Simulation summary

We ran DFT-r2SCAN on V4SiSe8 in F-43m and found that its enthalpy of formation is -0.85 eV per atom.
We ran DFT-r2SCAN on monoclinic Ag5AuF4 in Cm, No. 8 and found that its highest LO frequency of the IR-active modes is 344 cm⁻¹.
When Ba2YCu5S6 in C2/m is calculated with HSE06 + spin-orbit coupling, the intrinsic electrical conductivity in the most conductive direction divided by the relaxation time at 900 K is 0.00016 ×10¹⁸ per Ω m s, the second-largest eigenvalue of the σ/τ tensor at zero doping and 900 K is 5.9e-05 ×10¹⁸ per Ω m s and the undoped conductivity-to-relaxation-time ratio in the third most conductive principal direction at 900 K is 2.4e-05 ×10¹⁸ per Ω m s.
We ran r2SCAN+rVV10 on monoclinic Cu3(SeO3)2Br2 in C2/m, No. 12 (at T = 300 K) and found that its heat-carrier mean free path (median) is 17 nm, its thermal-conductivity-weighted median phonon group velocity is 2.2 km/s and its median relaxation time τ of the heat carriers is 5.6 ps.
When triclinic CsHS2O7 in P-1, No. 2 is calculated with DFT-r2SCAN, the Cs phonon band center is 54 cm⁻¹, the H phonon band center is 1565 cm⁻¹, the S phonon band center is 656 cm⁻¹ and the O phonon band center is 503 cm⁻¹.
We ran DFT-r2SCAN on tetragonal PdAlCrO6 in P42nm, No. 102 (at T = 300 K) and found that its κ_lat (a axis) is 24 W/(m K), its phonon thermal conductivity along b is 24 W/(m K) and its lattice thermal conductivity along the c axis is 34 W/(m K).
We ran DFT-HSE06 on orthorhombic NiCr2O4 (nickel chromite) in Ima2, No. 46 and found that its ε_∞ is 4.68, its refractive index n is 2.16, its birefringence δ is 0.042, its reflectance R (hν < E_g) is 0.135 and its electronic polarisability is 9.50 Å³ per formula unit.
We ran r2SCAN+U on Co 2p3/2 core electrons in rhombohedral CoPtO2 (platinum cobaltate) in R-3m, No. 166 and found that its XPS binding energy referenced to E_F is 780.87 eV.
When trigonal CaMnTeO6 in P312, No. 149 (at T = 600 K) is calculated with r2SCAN+U, the phonon frequency below which 50% of the heat is carried is 94 cm⁻¹ and the phonon frequency below which 90% of the heat is carried is 217 cm⁻¹.
We ran HSE06 + spin-orbit coupling on hole-type charge carriers in monoclinic (NH4)2SrFe(CN)6 in P21/c, No. 14 (remark: The holes are so heavy that they may hop rather than move in bands, which the calculation assumes) and found that its S (900 K, doping 1e+18 cm⁻³) is 843 uV/K, its S (900 K, doping 1e+19 cm⁻³) is 644 uV/K, its S (900 K, doping 1e+20 cm⁻³) is 446 uV/K and its S (900 K, doping 1e+21 cm⁻³) is 247 uV/K.
When trigonal YTiSbO6 in P312, No. 149 (at T = 300 K) is calculated with DFT-r2SCAN, the wavenumber below which modes carry 50% of the heat in a polycrystal with 100 nm grains is 89 cm⁻¹ and the wavenumber below which modes carry 90% of the heat in a polycrystal with 100 nm grains is 228 cm⁻¹.
When Sr3In11 in Immm is calculated with DFT-r2SCAN, the free-carrier plasma frequency is 4.3 eV, the ⟨v_F²⟩^(1/2) is 0.75 ×10⁶ m/s, the spin-summed Fermi-level DOS is 0.36 per eV per atom, the λ is 0.58, the electron–phonon transport coupling constant λ_tr is 0.58 and the energy below which phonons contribute 50% of the transport coupling constant λ_tr is 6.6 meV.
We ran DFT-r2SCAN on hexagonal Zr3Cu4Si2 in P-62m, No. 189 and found that its pressure derivative of the highest mode frequency is 3.9 cm-1/GPa, its mode Grüneisen parameter γ of the highest optical phonon is 1.55, its lowest Grüneisen parameter among modes from 50 cm-1 upward is 1.48 and its K is 150 GPa.
When tetragonal YRh4B4 in P42/nmc, No. 137 is calculated with DFT-r2SCAN, the Y RMS displacement per axis at 298 K is 0.074 Å, the Rh RMS displacement per axis at 298 K is 0.067 Å and the B RMS displacement per axis at 298 K is 0.083 Å.
We ran DFT-r2SCAN on Ti2S in Pnnm (at 300 K) (remark: metallic, and in good metals electrons carry most of the heat; the lattice part leaves out scattering by electrons, so may be too high) and found that its carrier thermal conductivity LσT at 300 K calculated with PBEsol is 8.7 W/(m K), its lattice thermal conductivity κ_L of an individual 100 nm crystallite along the a axis is 5.2 W/(m K), its κ_L ∥ b (within one 100 nm grain) is 5.0 W/(m K) and its c-axis κ_ph within one 100 nm crystallite is 12 W/(m K).
When rhombohedral neodymium oxyfluoride (at T = 600 K) is calculated with DFT-r2SCAN, the κ_lat is 3.9 W/(m K), the κ_lat without phonon-isotope scattering is 3.9 W/(m K), the phonon thermal conductivity κ_ph in grains of size 100 nm is 3.0 W/(m K), the lattice thermal diffusivity α_L is 1.5 mm²/s, the constant-volume volumetric heat capacity ρc_v is 2.65 MJ/(m³ K) and the heat-capacity-weighted mean anharmonic linewidth relative to frequency (%) is 4.8.